When Mo occupying Si sites at the (113) twin plane in C54 TiSi2 (1.4 solute atoms per nm², with a the shortest axis and c the longest) is calculated with RPBE (remark: not checked against measurements), the ΔE_seg, most stable site, referenced to the like site in bulk TiSi2 (negative for binding) is -1.76 eV.